Calculated properties

Compound & Symmetry & Case & Method & Remark & Substitution energy [eV] \\
\hline
In3Al2As5 & I-4m2 & Si substituting for In (site 2 of 2), 1 in 9 & HSE06 & - & 1.67 \\
Sr4Zn2AlSi5 & P-6m2 & Ga substituting for Zn, 1 in 6 & HSE06 & doubtful: the cells may differ in a second way, such as a distortion that only some of them made, so their differences needn't come from the stated change & -0.50 \\
tetragonal AgBaTeF & P4/nmm, tetragonal & Li_Ag, 1 in 8 & WC & doubtful: it includes the strain energy of another functional's geometry & -1.61 \\
PtTe & R-3m & Se substituting for Pt, 1 in 14 & r²SCAN+rVV10 & doubtful & 1.24 \\
monoclinic Sc3SiTe2 & C2/m, monoclinic & P_Te (site 2 of 3), 1 in 12 & LDA & doubtful: it includes the strain energy of another functional's geometry & -0.11 \\
orthorhombic copper zinc silicon selenide & Pmn21, orthorhombic & Ge_Cu, 1 in 8 & r2SCAN & - & 2.48 \\
CuAlTe2 & I-42d & Cr substituting for Cu, 1 in 8 & r2SCAN & - & 0.52 \\
AlB2-type yttrium diboride & P6/mmm, hexagonal & Pd_Y, 1 in 18 & PET-MAD-S 1.6 (machine-learned potential) & - & 2.42 \\
tetragonal ErNaCs2F6 & I4/mmm, tetragonal & Rb_Cs, 1 in 6 & PBEsol & not the ground state; doubtful: the cells may be in different spin or electronic states, so their differences needn't come from the stated change & -0.57 \\
cubic CoFe2Ge & F-43m, cubic & Ti_Ge, 1 in 8 & r2SCAN & doubtful & -0.56 \\
trigonal Al6CuNiPt2 & P3m1, trigonal & Ge_Al (next to 3 Cu and 3 Pt), 1 in 24 & optB88-vdW & doubtful: it includes the strain energy of another functional's geometry & 1.47 \\
orthorhombic ordered Mg0.5Hg0.5Se & Pmn21, orthorhombic & Cl_Se (next to 1 Hg and 3 Mg), 1 in 16 & PET-MAD-S 1.6 (machine-learned potential) & - & -0.61 \\